When germanium impurity atoms dissolved in zirconium in P63/mmc, #194 is calculated with RPBE on r2SCAN geometries (remark: the same calculation in r2SCAN missed its lab check on differences between solutes), the Q_vac (equilibrium, from the most stable site) is 2.83 eV.